Formula, Space group, System, Theory, Remark, Result
H in the fcc-Cu Σ9(111)/(-1-15)[1-10] asymmetric tilt GB, -, 1 solute atom per 1.00 nm², r2SCAN meta-GGA, only its sign was checked against measurements, "Rice-Wang embrittlement energy per solute atom, signed negative for embrittlers and positive for cohesion enhancers, solute not redistributed after cleavage -0.62 eV; change in the Griffith work of interfacial separation due to the solute (solute left at the site where cleavage finds it) -0.10 J m-2"
"oxygen-deficient ferroelectric o-phase ZrO2 (Pca2_1), uncompensated, O-site vacancy fraction 4.69%", -, "zero external stress, Zr32O61 periodic cell, one domain, index 1 for the long axis and 3 for the polar axis, pointing along P relative to fluorite", HSE06 hybrid DFT, not checked against measurements, stiffness tensor element c11 351 GPa; stiffness tensor element c22 378 GPa; stiffness tensor element c33 346 GPa; stiffness tensor element c23 119 GPa; stiffness tensor element c13 101 GPa; stiffness tensor element c12 138 GPa
gas-phase reaction SiCl4 + CH3OH → SiCl3OCH3 + HCl, -, -, transition-state theory with Eckart tunneling on ωB97M-V//ωB97X-D3(BJ), this method missed its lab check on rates, log10 of the bimolecular rate constant in cm³/(molecule·s) at 100 °C (high-pressure limit) -23.5; log10 of the bimolecular rate constant in cm³/(molecule·s) at 200 °C (high-pressure limit) -21.5; log10 of the bimolecular rate constant in cm³/(molecule·s) at 300 °C (high-pressure limit) -20.1; log10 of the bimolecular rate constant in cm³/(molecule·s) at 400 °C (high-pressure limit) -19.2
CH3C(CH2)CH2 on N-terminated ε-TaN(10-11), -, -, rev-vdW-DF2, this method missed its lab check, ΔE_form (ref. CH4(g) and H2(g)) 1.70 eV
gaseous TaCl5(AsH3), -, name: (arsine)pentachlorotantalum, binary-encounter-Bethe (BEB) theory on Hartree-Fock orbitals with an ωB97M-V threshold, not checked against measurements; Hartree-Fock's electronic state may differ from DFT's, total ionization cross section at an incident electron energy of 100 eV 22.3 Å²; total ionization cross section at an incident electron energy of 200 eV 17.3 Å²; total ionization cross section at an incident electron energy of 500 eV 9.92 Å²; total ionization cross section at an incident electron energy of 1000 eV 5.95 Å²
diffusion of the As interstitial or interstitialcy along the Σ5 (210)[001] symmetric tilt grain boundary in diamond-cubic Si, -, in the 0 charge state, DD-PBE0, not checked against measurements; its electronic state is unsure, "activation energy for migration along [001] 0.82 eV; minimum migration barrier over directions, relative to the bulk value 0.61 eV; migration barrier in the easiest direction minus the bulk's, plus the segregation energy -1.03 eV"
"substrate-free brookite-type TiO2 film ((100) orientation, 6 cation layers)", -, "indexing cell 9.2 Å × 5.4 Å × 5.1 Å, O-to-NH substitution density of 1 per 28 Å² per side", r2SCAN+rVV10, not checked against measurements, "γ_surf (mean of both faces, relative to the crystal and free NH3 and H2O at 0 K) 2.04 J m-2; formation energy per NH replacing one O of the pristine slab, using NH3 and producing H2O (negative if favorable) 1.170 eV"
2H-molybdenum(IV) sulfide, No. 194, Sb(S), DD-RSH-CAM, this method missed its lab check, most positive thermodynamically stable charge state 0.00 e; lowest charge state that is stable -1 e
H-covered Ge(110), -, "reaction GeCl2(g) + H* → GeHCl2* (insertion in a surface bond) at a surface Ge atom, 1.36 nm² cell", r2SCAN+rVV10, not checked against measurements, forward reaction barrier from the adsorbed state 1.17 eV; saddle-point energy relative to the separated reactants 0.55 eV; activation energy of the reverse reaction 1.68 eV
reaction Al(Me-amd)(CH3)2* → Al(Me-amd)(CH3)* + CH3* on Rh(111), -, "Me-amd: N,N'-dimethylacetamidinate", harmonic transition-state theory on optB88-vdW//rev-vdW-DF2, the same calculation in rev-vdW-DF2 missed its lab check on barriers, "base-10 logarithm of the forward reaction rate constant in s⁻¹ at 200 °C 10.2; base-10 logarithm of the forward reaction rate constant in s⁻¹ at 300 °C 10.7; base-10 logarithm of the forward reaction rate constant in s⁻¹ at 400 °C 11.0; log10 of the site-normalized backward rate constant in s⁻¹ at unit coverages, 300 °C 7.4; log10 γ at 300 °C, γ = reaction probability per gas-surface collision 0.0"
"MFM capacitor at 0 V (ferroelectric: tetragonal P4mm PbTiO3 (001), both electrodes: Pt (001))", -, "17 cation planes thick, ending in PbO, fcc Pt strained to fit the film, single domain, with Ba in place of all the outermost cations at its top interface, polarized away from the top interface, planes counted from the interface that the polarization points away from", r2SCAN+rVV10, not checked against measurements; an interface reacted, average cation charge from Bader analysis in cation layer 7 1.43 e; average cation charge from Bader analysis in cation layer 8 2.29 e; average cation charge from Bader analysis in cation layer 9 1.43 e; average cation charge from Bader analysis in cation layer 10 2.29 e; average cation charge from Bader analysis in cation layer 11 1.43 e; average cation charge from Bader analysis in cation layer 12 2.29 e
gas-phase abstraction Cu(acac)2 + H → Cu(CH3C(O)CHC(CH2)O)(acac) + H2, -, acac: acetylacetonate, ωB97M-V//ωB97X-D3(BJ), -, quantum tunnelling correction factor at 100 °C from the Eckart model for the highest transition state 4.6; quantum tunnelling correction factor at 200 °C from the Eckart model for the highest transition state 2.5; quantum tunnelling correction factor at 300 °C from the Eckart model for the highest transition state 1.9; quantum tunnelling correction factor at 400 °C from the Eckart model for the highest transition state 1.6
PtF4 adsorbed on Si-terminated PtSi(011) (axes b < a < c), -, -, detailed balance with unit sticking on RPBE//rev-vdW-DF2, the same calculation in rev-vdW-DF2 missed its lab check on binding energies, log₁₀ of the desorption rate coefficient in s⁻¹ at 200 °C -30.1; log₁₀ of the desorption rate coefficient in s⁻¹ at 300 °C -21.9; log₁₀ of the desorption rate coefficient in s⁻¹ at 400 °C -16.3
gaseous AlCl(OSiH3)⁺, -, "singlet, cation of: chloro(siloxo)aluminium", ωB97X-D3(BJ), -, zero-point vibrational energy 0.877 eV; lowest harmonic vibrational wavenumber 64 1/cm; highest ν_harm 2325 1/cm
zinc blende aluminium arsenide, -, S(As), HSE06 + a hydrogenic model with r2SCAN's band mass, this method missed its lab check, (+/0) defect level above the top of the valence band 2.05 eV; (+/0) defect level below the bottom of the conduction band 0.04 eV
amorphous In-Zn mixed oxide with a molar In-to-Zn ratio of 1:3, -, "Zn atom (bonded to 4 O; 3.74 Å from the defect) at interstitial H (charge -1; as a hydroxyl; nearest metals Zn at 2.3 Å, Zn at 2.5 Å, Zn at 2.6 Å, In at 2.7 Å and Zn at 3.0 Å)", r2SCAN meta-GGA, "not checked against measurements; a learned potential made the glass; it may ionize in a larger cell; metals trap two of the electrons, and in HSE06 such forms are almost never as stable as charge +1; without the cell's charged background, about 0.2 eV higher per unit of positive charge; with the core hole its sign may differ", "Zn 1s binding energy shift in the initial-state approximation, relative to the Zn mean in the pristine film 0.26 eV; initial-state Zn 1s core-level shift (CLS) from the same atom's binding energy in the pristine structure 0.02 eV"
"Ge-doped, O-deficient polar orthorhombic Pca2_1 Hf0.5Zr0.5O2 with Ge on 3.12% of cation sites and uncompensated vacancies on 1.56% of O sites", -, "no applied stress, one SQS realization with cell contents Zr16Hf15GeO63", r2SCAN+rVV10, not checked against measurements, a lattice parameter 5.259 Å; lattice constant b 5.032 Å; c 5.076 Å
gaseous RuHF⁻, -, "quartet, anion of: fluorohydridoruthenium", ωB97X-D3(BJ), -, zero-point vibrational energy 0.168 eV
a-HfO2 (6.7 OH/nm²), -, "reaction [C6H13S]* + Hf(NMe2)4 → NMe2* + [C6H13S]Hf(NMe2)3 (Hf(NMe2)4 = tetrakis(dimethylamido)hafnium) at a full inhibitor layer of hexanethiol (bound by HexSH + OH* → C6H13S* + H2O; 4.2 per nm²), less one molecule per cell,, 10 Pa gas pressure, 1.19 nm² cell", transition-state theory on ωB97M-V//r2SCAN+rVV10, "not checked against measurements; from a constrained structure, not a true saddle; one patch of a glass that a learned potential made; the constraint may raise the top; with estimated vibrations", Arrhenius E_a of the reaction from the adsorbed state at 250 °C 0.80 eV; log10 of the forward rate constant from the adsorbed state (s⁻¹) at 250 °C 1.9; log10 of the reactive sticking coefficient at 250 °C -9.5
"freestanding ZrO2 membrane with (001) faces and 6 cation layers, derived from the polar oIII polymorph (Pca2_1)", -, "polar axis along c, uptake of 4 H2O per face per 27 Å² cell, face polarity as cut", one-shot HSE06 on r2SCAN+rVV10 orbitals and geometries, "not checked against measurements; the film left that phase as it relaxed, and what it became depends on the search", "surface excess energy per unit area relative to the parent crystal and gaseous H2O at 0 K, averaged over both sides -0.800 J m-2; E − E_ref (ref.: bulk monoclinic P21/c with isolated H2O at 0 K) -159.7 meV per cation"
"Si(SiH3)2(OH)-H + F⁻ (aqueous Si-H cleavage, Si cluster model)", -, "3 additional explicit water molecules, 1 M etchant, associative mechanism", LC-ωPBE-D3(BJ)/SMD//B3LYP-D4, this method missed its lab check, ΔG‡ at 25 °C (maximum rise in G from the reactants or any prior minimum) 91.6 kJ/mol; base-10 logarithm of the per-bond Eyring rate in s⁻¹ at 25 °C and an etchant concentration of 1 mol L⁻¹ -3.2
amorphous In-Ga-Zn oxide (In:Ga:Zn = 2:3:1), -, "O atom (bonded to 2 In and 2 Ga; 2.73 Å from the defect) at interstitial H (charge -1; as H on metal; nearest metals In at 1.8 Å, In at 2.1 Å, Ga at 2.9 Å, In at 3.0 Å and Ga at 3.4 Å)", HSE06 on r2SCAN geometries, such values missed their lab check; a learned potential made the glass; usually not the lowest form at this charge, ¹⁷O NMR quadrupolar coupling parameter C_Q -2.88 MHz
h-boron nitride, -, Pb(B), HSE06 hybrid DFT, this method missed its lab check on levels, "E_ZPL (electron capture, initial charge 0) 3.38 eV; Franck–Condon shift for electron capture at charge 0 0.60 eV; avg. phonon energy (e⁻ capture at q = 0) 97 meV; classical energy barrier to non-radiative electron capture by the defect in charge state 0 3.21 eV; peak photon energy emitted if electron capture by the 0 charge state is radiative 2.78 eV; PL FWHM (300 K, electron capture, initial charge 0) 0.58 eV"
wurtzite indium(III) nitride, -, "vanadium on the In site, chemical potentials referenced to the elemental phases", rev-vdW-DF2 with HSE06 band edges, an unsure finite-size correction; not checked against measurements, "defect formation energy E^f for a mid-gap Fermi level -3.92 eV; energetically most favorable charge state, Fermi level halfway between VBM and CBM 2 e"
gas-phase formation of the bare Rh⁺ ion via e⁻ + Rh(OH) → Rh⁺ + OH + 2e⁻, -, -, ωB97M-V//ωB97X-D3(BJ), not checked against measurements; an atom's spin-orbit lowering may be too small, thermochemical reaction threshold ΔE(0 K) 10.33 eV
regular Si-Si bond with added 2 F near the interface of SiO2 on Si(001), -, "within non-crystalline SiO2, 0.2 Å from interface no. 2", r2SCAN meta-GGA, one site in one model; not checked against measurements, "passivation energy gain relative to 2 free F atoms (positive = bound), for charge 0 both with and without the added atoms 9.40 eV; binding energy (positive if bound) relative to 2 free F atoms (Fermi level at the VBM of Si) 9.40 eV; binding energy (positive if bound) relative to 2 free F atoms (Fermi level at mid-gap of Si) 9.40 eV; binding energy (positive if bound) relative to 2 free F atoms (Fermi level at the CBM of Si) 9.40 eV"
"Sn-substituted SiGe (F-43m, Si-site dopant fraction 6.25%, dopant concentration 1.5×10²¹ cm⁻³)", -, "ordered alloy, periodic dopants in charge state q = 0, undoped lattice parameters from r2SCAN, w/o SOC", LAK on r2SCAN geometries, not checked against measurements, "conduction band velocity renormalization v/v_undoped at the nominal Fermi level for one electron per dopant (corrected for Brillouin-zone folding) 1.01; conduction-band spectral weight after unfolding, at the energy one electron per impurity atom would reach 97 %; Sn-projected weight of the conduction band at the E_F expected for one electron per dopant 3.9 %; contribution of the replaced host atom to the conduction band before doping, at the Fermi level for one electron per dopant 3.0 %"
bare non-crystalline InGaZnO4, -, "surface Zn atom (bonded to 3 O, and to N of the adsorbate; 1.2 Å below the adsorbate-free surface's top heavy atom) beside reacted Ti(NMe2)4 (split into C6H18N3Ti (on O and Zn) and C2H6N (on Ga)), adsorption density 0.86 nm⁻²", HSE06 ΔSCF on r2SCAN+rVV10 geometries, "its lab check passed, but had no case like this; one small patch, and a learned potential made the glass; other products may be lower", Zn 2p3/2 binding energy shift relative to the substrate peak 0.31 eV
La-doped tetragonal (P42/nmc) Hf0.5Zr0.5O2 with La on 12.5% of cation sites and compensating vacancies on 3.12% of O sites, -, "ε_xx = ε_yy = -2% referred to the polar phase's (001) plane, this phase's own lowest-energy orientation, one SQS realization, Hf14Zr14La4O62", r2SCAN+rVV10, "not checked against measurements; the tetragonal cell is distorted, and is tetragonal only on average", average high-frequency dielectric constant ε_∞ 4.85
ordered Hf0.5Zr0.5O2, No. 7, "V(O), polar orthorhombic phase, Hf and Zr in alternate (001) planes, charge +1, spin 1/2, on the O site with 1 Hf and 2 Zr at a mean 2.11 Å, about C1 symmetry, nucleus: Zr with 6 O at 2.01 to 2.25 Å, 3.94 Å from the atom with the most spin", DD-PBE0 on HSE06 geometries, the isotropic part is numerically unsure by about 3 MHz; the isotropic part lacks core polarization, isotropic component of the ⁹¹Zr hyperfine tensor -27.7 MHz
near-interfacial H_i defect in an a-HfO2/a-InGa3Zn2O8 stack, -, "0.9 Å deep in the amorphous InGa3Zn2O8 measured from interface #1, number of O bonds 1 for charge +1 e and 1 for charge -1 e", TASK, "one site in one model; one charge is only metastable; includes a wider rearrangement of the stack; the H stays a proton, with its electrons on the stack's own atoms; the same calculation in HSE06 missed its lab check", "E_t − E_v (+1/0), a-InGa3Zn2O8 4.39 eV"
bare Ir(111), -, "aniline adsorbed, 1.02 nm² cell", optB88-vdW//r2SCAN+rVV10, not checked against measurements, molecular ΔE_ads (negative for binding) -2.13 eV